Simulation summary

According to PBEsol, Mg2SnZnO4 (P4/mmm) (remark: doubtful: the cell and its end members may not have kept one structure) has a formation energy referenced to the Pm-3m phases of Mg3ZnO4 and Sn3ZnO4 of 189.0 meV atom⁻¹.